Q: What does PBE give for AlB3N4 (space group P3m1) (-1% biaxial strain parallel to (11-20))?
A: The elastic strain energy is 3.942 meV atom⁻¹ and the avg. in-plane stress (+ = tension) is -8.002 GPa.

Task: estimate the Stillinger-Weber (force field) result for wurtzite CdS (space group P63mc) (+6.75% shear strain between [11-20] and [0001]).
Answer: elastic strain energy 13.74 meV atom⁻¹ and shearing stress 2.637 GPa

Q: What does vdW-DF2 give for a nanosheet of SnSSe (uniaxial ΔL/L0 = -1.5% along the in-plane direction orthogonal to a shortest lattice vector)?
A: The elastic strain energy is 1.585 meV atom⁻¹ and the σ2D (uniaxial, tensile positive) is -0.751 N/m.

Q: What does SevenNet-0 (machine-learned potential) give for rhombohedral BiFeO3 (space group R3c) (-1.5% biaxial strain parallel to (0001))?
A: The elastic strain energy is 3.617 meV atom⁻¹ and the avg. in-plane stress (+ = tension) is -2.963 GPa.

Task: estimate the GFN1-xTB (tight binding) result for NbW6 (space group Fmmm) (ε_[001] = -0.5%, uniaxial).
Answer: elastic strain energy 0.438 meV atom⁻¹ and uniaxial stress (+ tensile, − compressive) -1.835 GPa

Task: estimate the Tersoff (force field) result for GeSi13 (space group R3m) ((0001) biaxial strain, ε∥ = +2%, ε⊥ = 0).
Answer: elastic strain energy 11.53 meV atom⁻¹ and avg. in-plane stress (+ = tension) 4.382 GPa

Q: What does Tersoff (force field) give for ordered Si0.5Ge0.5 (space group Cm) (ε_[100] = -1.5%, uniaxial)?
A: The elastic strain energy is 1.811 meV atom⁻¹ and the uniaxial stress (+ tensile, − compressive) is -1.636 GPa.

Q: What does PBEsol give for W2MoSi6 (space group C222) (+1% biaxial strain in the (010) plane, other dimensions held)?
A: The elastic strain energy is 4.626 meV atom⁻¹ and the avg. in-plane stress (+ = tension) is 5.567 GPa.

Q: What does PBEsol give for CoNi4Si10 (space group I4/m) ((001) biaxial strain, ε∥ = +2%, ε⊥ = 0) (remark: doubtful)?
A: The elastic strain energy is 11.09 meV atom⁻¹.

Task: estimate the CHGNet 0.3.0 (machine-learned potential) result for Fe5Co3 (space group Im-3m) (+3% biaxial strain in the (111) plane, other dimensions held).
Answer: elastic strain energy 20.44 meV atom⁻¹ and avg. in-plane stress (+ = tension) 9.318 GPa

Task: estimate the PET-MAD-S 1.6+D3(BJ) (machine-learned potential) result for sinoite (Si2N2O) (ε_[100] = +2.4%, uniaxial).
Answer: elastic strain energy 5.907 meV atom⁻¹ and uniaxial stress (+ tensile, − compressive) 6.732 GPa

Task: estimate the CHGNet 0.3.0 (machine-learned potential) result for InAl5N6 (space group Cm) (+2.4% biaxial strain parallel to (100)).
Answer: elastic strain energy 9.669 meV atom⁻¹ and avg. in-plane stress (+ = tension) 5.590 GPa

Q: What does MACE-MPA-0 (machine-learned potential) give for La2YLuO6 (space group P3m1) (-0.75% biaxial strain in the (0001) plane)?
A: The elastic strain energy is 1.243 meV atom⁻¹ and the avg. in-plane stress (+ = tension) is -1.799 GPa.

Q: What does LDA give for H4SnN2F2 (space group C2/m) (+2.25% shear deformation between [001] and [010])?
A: The elastic strain energy is -0.038 meV atom⁻¹ and the shearing stress is -0.049 GPa.

Q: What does r2SCAN+rVV10 give for rock-salt NaBr (space group Fm-3m) (+1.2% biaxial strain in the (001) plane)?
A: The elastic strain energy is -0.028 meV atom⁻¹ and the avg. in-plane stress (+ = tension) is 0.723 GPa.

Task: estimate the PBEsol result for cubic Rb3Bi (ε_[110] = +0.8%, uniaxial).
Answer: elastic strain energy 0.096 meV atom⁻¹ and uniaxial stress (+ tensile, − compressive) 0.099 GPa